Simulation summary

Calculations on Cu₃La₄Sb₈ (I4̄2m) with r²SCAN yield a computed band gap of 0.00 eV.

With the study of a defect (r2SCAN, against HSE06's band edges), we obtain for hydrogen in an interstitial position (Hᵢ) in ordered MgSe₀.₅S₀.₅ (P4̄m2) a defect formation energy for a midgap Fermi level, minimized over the allowed atomic chemical potentials of 1.83 eV.

With r2SCAN+rVV10, we obtain for ordered Mg₀.₂₅Cd₀.₅Zn₀.₂₅O (Imma) a G-modulus of 68 GPa and a modulus of elasticity in tension of 179 GPa.

Calculations on TiAs₄O₁₂ (Pbcn) with HSE yield a computed E_g (direct) of 4.52 eV.

Calculations on HfZrZn2 (Fm-3m) with r²SCAN yield a volume of 18.0 Å³ per atom.

With the study of a defect (r2SCAN+rVV10, against HSE06's band edges), we obtain for a bismuth substitutional on tellurium (Bi_Te) in BeHg₂Te₃ (Cmc2₁) a defect formation energy for a midgap Fermi level, minimized over the allowed atomic chemical potentials of 1.18 eV and a defect formation energy at mid-gap on the lowest-energy site under the most favorable growth conditions of 1.18 eV.

Calculations on IrFeSr₂O₆ (P1̄) with r²SCAN yield a total magnetic moment per atom of 0.70 μB/atom.

Calculations on a SnCaSr(112) slab (Pnma) with r²SCAN yield a surface energy of 0.72 J/m².

With r2SCAN+rVV10, we obtain for K2(SH)I (P21/m) a compression modulus of 15 GPa.

With r²SCAN, we obtain for Ni₂Sr₃O₆ (I4/mmm) a ρ of 5.51 g cm⁻³, an energy relative to the most stable decomposition products of 38 meV/atom, a cohesive energy per atom of 5.05 eV per atom and a DOS(E_F) of 0.22 per eV per atom.

Calculations on an anti-Th3P4-type La₄Sb₃(310) slab with GGA-PBEsol yield a surface energy of 0.93 J/m².

With r²SCAN, we obtain for a neutral Ta vacancy in CrTaO4 (I41md) (Ta-rich) a formation energy of 12.34 eV.

With r2SCAN+rVV10, we obtain for Ag2HgGeSe4 (Pmn21) a ρ of 6.42 g cm⁻³, an energy relative to the most stable decomposition products of 15 meV/atom and a cohesive energy per atom of 2.97 eV per atom.

Calculations on tricalcium aluminate (R3c) with r²SCAN yield a total magnetic moment per atom of 0.00 μB/atom.

Calculations on Pm₂SeO₆ (P2₁/c) with DD-RSH-CAM (remark: 4f levels left out) yield a computed band gap of 6.52 eV.

With r²SCAN, we obtain for HfLa₂N₃ (Immm) a total magnetic moment per atom of 0.00 μB/atom.

With the study of doping limits (r2SCAN+rVV10, against HSE06's band edges), we obtain for ordered In₀.₈₇₅Al₀.₁₂₅Sb (F4̄3m) an n-type Fermi-level limit below E_C of -0.57 eV.

Calculations on CuLuO₃ (Pnma) with r2SCAN+U yield a formation energy of -2.25 eV per atom.

With HSE, we obtain for SnGa₂MgAs₄ (I4̄2m) a computed E_g (direct) of 1.17 eV and a computed E_g^SOC of 1.05 eV.

Calculations on an Y₃N₂(101̄) slab (C2/m) with r2SCAN+rVV10 yield a vacuum work function of 2.52 eV.

With r2SCAN+rVV10, we obtain for CsAg3Se2 (C2/m) a ρ of 6.65 g cm⁻³, an energy relative to the most stable decomposition products of -20 meV/atom and a cohesive energy per atom of 3.15 eV per atom.

With r²SCAN, we obtain for TaHfB₂ (Pmmn) a computed band gap of 0.00 eV.

Calculations on V4Mo3Al (Im-3m) with r²SCAN yield a G-modulus of 97 GPa and a modulus of elasticity in tension of 254 GPa.

With QSGW with the vertex, we obtain for ordered ZnTe₀.₂₅Se₀.₇₅ (R3m) a vertex-corrected QSGW band gap of 2.01 eV and a minimum direct band gap from QSGW with vertex corrections of 2.01 eV.